Sc₂CuAgSe₄ [I4̄2m, #121] | DFT-PBEsol | electron effective mass m* 1.51 m_e
ZnZr₆P₂ [P6̄2m, #189] | DFT-PBEsol (remark: without LO-TO splitting) | ω_max(Γ) 312 cm-1
Na₂SnF₆ (sodium hexafluorostannate(IV)) [P3̄1m, #162] | SCAN0 | calculated bandgap 8.98 eV
Nb4N3 [Cmmm] | DFT-PBEsol | N(E) within ~0.2 eV of EF 0.459 states/eV per atom | G_VRH 136.2 GPa | Young's modulus (Voigt–Reuss–Hill average) 355.5 GPa | Hill-averaged Poisson ratio 0.305 | aggregate compressional wave velocity VP 7.593 km s⁻¹ | polycrystalline transverse sound velocity 4.024 km s⁻¹
Fe4AlGaB4 [C2/m] | TPSS (remark: doubtful: it includes the strain energy of another functional's geometry) | enthalpy of formation -0.36 eV atom⁻¹
IrTaSi₂ [Pmc2₁, #26] | PET-OMat-S (machine-learned potential) | compression modulus 192 GPa
Sn₂AgCuSc₂S₆ [Cm, #8], uniaxial ε_[100] = +2%, ε⊥ = 0 | DFT (r2SCAN) (remark: without LO-TO splitting) | ω_max(Γ) 352 cm-1
NaCsGe₂F₆ [Pm, #6] | DFT (LDA) (remark: doubtful) | harmonic mean of the directional hole effective masses 1.472 m_e
In₂Ba₃O₅Se [P4/mmm, #123] | SevenNet-0 (machine-learned potential) | min. optical phonon freq. at Γ (imag. as negative) 38.94 cm-1
VHf₂Se₄Te₂ [P3m1, #156] | N12-SX | maximum site-projected spin moment 1.596 μ_B
Hf₂CSi [P6₃/mmc, #194] | hybrid DFT (HSE06) | c33 323.7 GPa | c44 131.6 GPa | Hill-averaged Poisson ratio 0.221 | aggregate compressional wave velocity VP 5.557 km s⁻¹ | polycrystalline transverse sound velocity 3.326 km s⁻¹ | Debye temperature from elastic wave velocities 439.9 K
CuCNTe [P6₃mc, #186] | DFT-PBEsol (remark: without LO-TO splitting) | ω_max(Γ) 2175 cm-1